Calculated properties

Within DFT (r2SCAN), tetragonal YHfTiRh3 in #139 is found to have a DOS within ~0.4 eV of EF of 0.709 states/eV per atom and an excess enthalpy over a mechanical mixture of P4/mmm YHf2Rh3 and P4/mmm YTi2Rh3 of 11.32 meV/atom. Within HISS, Au-site Zn (site 2 of 3) in orthorhombic La2Au4Ga3Al in #21 (1 out of 12) is found to have a DOS within ~0.4 eV of EF of 0.371 states/eV per atom. L12 SnNi3 in Pm-3m was studied in OFR2, where its DOS within ~0.4 eV of EF equals 0.808 states/eV per atom. hexagonal Sc3AlN2 in #194 was studied in vdW-DF2, where its DOS within ~0.4 eV of EF equals 0.370 states/eV per atom. Within rVV10, Hf-site Ta in trigonal HfZrTiTe6 in #156 (1 out of 4) is found to have a DOS within ~0.4 eV of EF of 0.460 states/eV per atom. A neutral Fe vacancy (site 1 of 2) in Fe6AlGe in P-6m2 (24-atom cell) was studied in DFT (LDA), where its DOS within ~0.4 eV of EF equals 0.915 states/eV per atom, its degree of spin polarisation around EF equals -33.79 %, its net magnetic moment of the simulation cell (spin only) equals 36.52 μB and its largest on-site spin moment equals 2.251 μB. HfCo2Ga in P63/mmc was studied in r2SCAN+rVV10, where its DOS within ~0.4 eV of EF equals 1.105 states/eV per atom. A neutral Al antisite on the Ti site in tetragonal ScTiAl6 in #123 (64 atoms/cell) was studied in vdW-DF, where its DOS within ~0.4 eV of EF equals 0.416 states/eV per atom. Within DFT-PBEsol, neutral C at an interstitial site in monoclinic ScCu5Ga7 in #5 (26 atoms/cell) is found to have a DOS within ~0.4 eV of EF of 0.270 states/eV per atom. Within HSE12s, a neutral Se antisite on the As site (site 2 of 2) in rhombohedral Y8As4PSe3 in #166 (32 atoms/cell) is found to have a DOS within ~0.4 eV of EF of 0.279 states/eV per atom. Within r2SCAN+SOC, Cu-site Pd in hexagonal Ti3Co2Cu3 in #189 (1 out of 9) is found to have a DOS within ~0.4 eV of EF of 0.617 states/eV per atom. Within DFT (r2SCAN), rhombohedral La2Ir3Hg in #166 is found to have a DOS within ~0.4 eV of EF of 0.679 states/eV per atom. Within vdW-DF2, neutral O at an interstitial site in tetragonal LaCoGeN in #129 (32 atoms/cell) is found to have a DOS within ~0.4 eV of EF of 0.403 states/eV per atom. A neutral Ni vacancy in hexagonal TaNi3 in #194 (24 atoms/cell) was studied in DFT (r2SCAN), where its DOS within ~0.4 eV of EF equals 0.537 states/eV per atom. A neutral P vacancy (9-fold site) in monoclinic Sc3Ni4P4 in #12 (33 atoms/cell) was studied in mBEEF, where its DOS within ~0.4 eV of EF equals 0.419 states/eV per atom. Al-site Cd (site 5 of 5) in rhombohedral TiNiAl5 in #160 (1 out of 20) was studied in hybrid DFT (HSE06), where its DOS within ~0.4 eV of EF equals 0.404 states/eV per atom.